Simulation summary

Formula  System  Functional  Remark  Result
an In vacancy near the interface of Al2O3 on As-terminated In0.5Ga0.5As(001)  8.4 Å into the In0.5Ga0.5As from interface 2, the lower As-terminated (001) face of In0.5Ga0.5As against Al2O3, at a site bonded to 4 As  HSE06 hybrid DFT  one site in one model; this method missed its lab check  one third of the trace of the 75As hyperfine tensor A, atom with the most spin, charge state -2 460.0 MHz
As on Ga's site near the interface of Al2O3 on As-terminated GaAs(001)  5.2 Å into the GaAs from interface 2, the lower As-terminated (001) face of GaAs against Al2O3, at a site bonded to 4 As  HSE06 hybrid DFT  one site in one model; this method missed its lab check  one third of the trace of the 75As hyperfine tensor A, atom with the most spin, charge state +1 137.1 MHz